Computed values

A neutral Tl vacancy in Tl9SmTe6 (I4/m) (site 2a at 0 0 0, Tl-rich) was studied in r2SCAN+rVV10, where its formation energy before geometry optimization equals 0.95 eV.